Calculated properties

r²SCAN gives Hf2InS (R3m) (on the lattice of Ti2InS) a mean NN distance of 2.537 Å and a Hf-site bond length averaged over the 3 nearest neighbours of 2.415 Å. r2SCAN+rVV10 predicts that alpha-tin selenide (under +2.25% shear between [010] and [100]) has a mean NN distance of 2.753 Å, a shortest Se–X distance (X in the first shell) of 2.753 Å and a longest center-to-vertex distance in the Se coordination polyhedron of 2.772 Å. r²SCAN predicts that In₃Al₃P₂Sb₄ (P3m1) (keeping the Ga₃Al₃P₂Sb₄ lattice) has a mean NN distance of 2.507 Å and an In-site bond length averaged over the 4 nearest neighbours of 2.597 Å. r²SCAN gives Ta₂Mo₃VC₃ (P3m1) (keeping the Ta₂Nb₃VC₃ lattice) a mean NN distance of 2.145 Å and a Mo-site bond length averaged over the 3 nearest neighbours of 2.147 Å. r2SCAN+D3(BJ) predicts that ordered Ge₀.₅Si₀.₅C (P6̄m2) (+1% strain along the [112̄0] axis, no transverse cell relaxation) has a mean NN distance of 1.822 Å, a shortest Si–X distance (X in the first shell) of 1.822 Å and a longest center-to-vertex distance in the Si coordination polyhedron of 1.828 Å. r²SCAN gives LiScAuGa (F4̄3m) (keeping the LiScAuAl lattice) a mean NN distance of 2.772 Å and a Ga-site bond length averaged over the 8 nearest neighbours of 2.772 Å. r²SCAN predicts that NaGaIn₂Br₆ (R3̄) (keeping the NaGaIn₂Cl₆ lattice) has a mean NN distance of 2.635 Å and a mean first-shell distance at the Br site of 2.478 Å. r²SCAN predicts that ZrO2 (P42/nmc) (+1.5% shear strain between [100] and [001]) has a mean NN distance of 2.075 Å, a shortest O–X distance (X in the first shell) of 2.075 Å and a longest center-to-vertex distance in the O coordination polyhedron of 2.078 Å. GGA-PBEsol predicts that Ti₃Al₅ (Pmm2) (keeping the Cu₃Al₅ lattice) has a mean NN distance of 2.634 Å and a Ti-site bond length averaged over the 12 nearest neighbours of 2.698 Å. r²SCAN predicts that ScHf2Cu3 (P4/mmm) (on the lattice of ScHf2Rh3) has a mean NN distance of 2.793 Å and a Cu-site bond length averaged over the 14 nearest neighbours of 2.997 Å. r²SCAN predicts that GaAl₂P₃ (Immm) (keeping the GaAl₂As₃ lattice) has a mean NN distance of 2.605 Å and a P-site bond length averaged over the 6 nearest neighbours of 2.646 Å. r²SCAN predicts that AlB2-type magnesium diboride (P6/mmm) (under +4.5% shear between [11̄00] and [112̄0]) has a mean NN distance of 1.991 Å, a shortest Mg–X distance (X in the first shell) of 2.465 Å and a longest center-to-vertex distance in the Mg coordination polyhedron of 2.532 Å. r²SCAN predicts that NaCd₂AlS₄ (I4̄2m) (keeping the NaMg₂AlS₄ lattice) has a mean NN distance of 2.350 Å and a Cd-site bond length averaged over the 4 nearest neighbours of 2.512 Å. r²SCAN predicts that Hf2GaO (R3m) (on the lattice of Ti2GaO) has a mean NN distance of 2.309 Å and a Hf-site bond length averaged over the 3 nearest neighbours of 2.192 Å. rev-vdW-DF2 predicts that germanium diselenide (C222) (keeping the SiSe₂ lattice) has a mean NN distance of 2.385 Å and a Ge-site bond length averaged over the 4 nearest neighbours of 2.385 Å. r²SCAN predicts that bcc tantalum (-1.5% (111) biaxial strain, out-of-plane dimension fixed) has a mean NN distance of 2.826 Å, a shortest Ta–X distance (X in the first shell) of 2.826 Å and a longest center-to-vertex distance in the Ta coordination polyhedron of 2.864 Å.